{"formula": "RbSb₂Se₄", "sg": "P-1", "case": "As substitutional on Se (As_Se) (site 3 of 4), 1 of 24 replaced", "xc": "DFT (r2SCAN)", "a-axis lattice constant [Å]": 6.746, "b-axis lattice constant [Å]": 7.032, "c-axis length [Å]": 9.682, "average nearest-neighbor distance at the 2-coordinate dopant site [Å]": 2.596, "per-atom volume change ΔV/V_0 [%]": -0.755}
{"formula": "AsClSe", "sg": "C2/m", "case": "2D sheet, 3-layer", "xc": "HSE12", "conduction band minimum below the vacuum level [eV]": 4.64}
{"formula": "AuNbS₃", "sg": "Cmcm", "case": "neutral H interstitial defect (Hᵢ), 30-atom host supercell", "xc": "TPSS", "mean density of states in a window of roughly ±0.4 eV centred on E_F [states/eV per atom]": 0.178}
{"formula": "AgI₂Tl", "sg": "I4/mcm", "case": "(100) facet, slab thickness = 8.2 Å", "xc": "DFT-PBEsol", "conduction band minimum below the vacuum level [eV]": 4.29}
{"formula": "Pt2Si", "sg": "P31m", "xc": "DFT (r2SCAN)", "mean density of states in a window of roughly ±0.4 eV centred on E_F [states/eV per atom]": 0.201}
{"formula": "Fr₂O₄TaTl", "sg": "Imm2", "case": "neutral vacancy on the Tl sublattice (V_Tl), supercell size: 32 atoms, reference: pure elements", "xc": "SCAN+rVV10", "remark": "doubtful: it includes the strain energy of another functional's geometry", "defect formation energy [eV]": 2.08}
{"formula": "Co₂Ga₈Mn", "sg": "Cmmm", "case": "(110) facet, slab thickness = 12.8 Å", "xc": "DFT (r2SCAN)", "mean density of states in a window of roughly ±0.2 eV centred on E_F [states/eV per atom]": 0.433, "DOS spin polarization near E_F [%]": -17.34, "maximum atom-resolved spin moment [μB]": 2.795}
{"formula": "Al₂B₂P₃Sb", "sg": "R3m", "case": "(11-20) facet, slab thickness = 7.3 Å", "xc": "hybrid DFT (HSE06)", "conduction band minimum below the vacuum level [eV]": 4.24}